Computed values

formula	system	method	remark	result
amorphous SiO2 of low density	reaction Si-O + H2O → Si-OH + H-O of one molecule with one Si-O bond, lowest found in a search over such bonds	r2SCAN on r2SCAN+rVV10 geometries	the same calculation in r2SCAN+rVV10 missed its lab check on reaction energies; the glass is a bond-switching model	ΔE_rxn (vs. free molecule + empty glass, negative = favourable) -0.49 eV
unsupported (11-20) nanosheet of 10 cation layers taken from the wurtzite polymorph of ZnO (P6_3mc)	H2O coverage of 4 per 29 Å² on each side	r2SCAN+rVV10	not checked against measurements	effective CN in cation plane 1, numbered from the surface inward and averaged over both faces 4.3; effective CN in cation plane 2, numbered from the surface inward and averaged over both faces 4.0; effective CN in cation plane 3, numbered from the surface inward and averaged over both faces 4.0; effective CN in cation plane 4, numbered from the surface inward and averaged over both faces 4.0; effective CN in cation plane 5, numbered from the surface inward and averaged over both faces 4.0
InGaZnO4 (amorphous, low density, 5.24 g/cm³)	In atom (bonded to 5 O at 2.06 to 2.23 Å), pristine structure from quench run 4	LAK on r2SCAN geometries	such values missed their lab check, which had only other elements; a learned potential made the glass	¹¹⁵In nuclear quadrupole coupling constant (C_Q) -155 MHz
gas-phase ion-pair formation e⁻ + InMe(O2CH) → In(O2CH)⁺ + CH3⁻ + e⁻	-	r2SCAN-D4//ωB97X-D3(BJ)	not checked against measurements	0 K thermochemical threshold energy 9.76 eV
gas-phase reaction TaF3(OH)2 → TaF2(OH)2 + F	-	CCSD(T)//PBE0-D3(BJ)	-	bond dissociation enthalpy (BDE) at 298 K 592.3 kJ mol⁻¹
antipolar orthorhombic (Pbca) ZrO2 with Y on 12.5% of the cation sites and compensating vacancies on 3.12% of the O sites, with the dopants filling adjacent cation planes in turn, normal to the polar phase's c axis	unstrained Zr28Y4O62 supercell	HSE06 on r2SCAN+rVV10 geometries	not checked against measurements; the polar phase is strongly distorted	HOMO energy relative to the polar Pca2_1 phase, anion-aligned -0.08 eV; ΔE_C relative to the polar Pca21 phase (aligned at the anions) -0.06 eV
hydroxylated m-ZrO2(-111) slab carrying 4.5 bridging OH per nm²	reaction O-H* + Hf(NMe2)4 → O-Hf(NMe2)3* + HNMe2 (Hf(NMe2)4 = tetrakis(dimethylamido)hafnium) at a full inhibitor layer of butanal (bound by butanal + H* → C4H9O*; 3.0 per nm²), 1.33 nm² surface unit cell	r2SCAN+rVV10	not checked against measurements; an unconfirmed saddle	saddle-point energy relative to the isolated reactants 0.27 eV; reaction barrier from the adsorbed state 1.06 eV; inhibitor-induced shift in transition-state energy (inhibited minus uninhibited surface, each at its best site) 2.74 eV
amorphous InGaZnO_x (In/Ga/Zn molar ratio 1/3/2)	O atom (bonded to 1 In, 2 Ga and 1 Zn at 1.96 to 2.19 Å), pristine structure from quench run 5	LAK on r2SCAN geometries	such values missed their lab check; a learned potential made the glass	¹⁷O quadrupole coupling constant (C_Q) -1.39 MHz
Si(100)-(2×1) with one OH and one H coadsorbed on each dimer in a non-alternating arrangement along the row	surface O atom (bonded to H, and to Si of the adsorbate; donating an H bond to O; 0.4 Å above the adsorbate-free surface's top heavy atom) beside reacted Si2H6 (split into SiH3 (on Si) and H4OSi (with OH from the slab, with no bond to the surface)), 0.85 nm⁻² coverage	PBEsol ΔSCF on r2SCAN+rVV10 geometries	its lab check passed, but had no case like this; other products may be lower	O 1s binding energy (referenced to the vacuum level of the adsorbate-free surface, calibrated to one measured line) 536.35 eV
a free-standing (112) film of 8 cation layers cut from tetragonal (P42/nmc) Hf0.5Zr0.5O2	indexed on a 3.6 × 3.6 × 5.2 Å cell, Hf and Zr in alternate planes, with 1 HF taken up on each face per 37 Å² cell	r2SCAN+rVV10	not checked against measurements; it may have no barrier to the lower form; sensitive to the arrangement of H; only metastable	separation of cation layers 7 and 8 (layer 1 at the face with the higher vacuum level) 1.662 angstrom
single O vacancy in the near-interface region of an amorphous Al2O3/(-201)-oriented β-Ga2O3 structure	5.0 Å into the amorphous Al2O3 from interface 1, total charge +1, reaction: H in the O vacancy → the vacancy + H on a nearby anion	HISS	one path at one site in one model; not checked against measurements	reverse barrier 0.73 eV
isolated Cu atom on Rh(111) precovered with 1/4 monolayer of N	-	PBEsol	the same calculation in r2SCAN+rVV10 missed its lab check on metal adatoms; the added element's arrangement is assumed	energy change on adsorbing an isolated atom on the surface (negative if bound) -3.257 eV